orthorhombic Ca3MgC8 in Immm, #71 | PET-OMAD-S (machine-learned potential) | maximum phonon frequency at Γ (simulation cell) 1978 1/cm
YIn3N4 in P-43m | DFT (r2SCAN) | maximum phonon frequency at Γ (simulation cell) 599.9 1/cm
orthorhombic Tl2SBr3Cl3 in Fmm2, #42 | optPBE-vdW | maximum phonon frequency at Γ (simulation cell) 302.0 1/cm
triclinic WOI4 in P-1, #2 | rVV10 | maximum phonon frequency at Γ (simulation cell) 769.1 1/cm